Computed values

ditungsten carbide (W2C) (space group P-31m, No. 162), rhodium impurity atoms dissolved, chemical potentials bounded by the elemental phases or spontaneous vacancy formation, competing compounds not considered / RPBE on r2SCAN geometries (remark: the same calculation in r2SCAN missed its lab check) / equilibrium activation energy Q for diffusion via W vacancies in the W-rich limit, measured from its lowest-energy site 4.00 eV / equilibrium activation energy for diffusion by the W vacancy mechanism, relative to its most stable site (C-rich limit) 3.95 eV